hydroxylated monoclinic HfO2(001), with 7.6 bridging OH per nm², surface O atom (bonded to H and 2 Hf, and to Hf of the adsorbate; level with the adsorbate-free surface's top heavy atom) beside intact adsorbed Hf(NMe2)4, coverage 0.95 per nm²
functional: r²SCAN on r²SCAN+rVV10 geometries
remark: at best metastable, as a reacted form is lower
Bader charge of O (ground state): -1.33 e
Bader charge of O (with the core hole, counting its charge): -1.04 e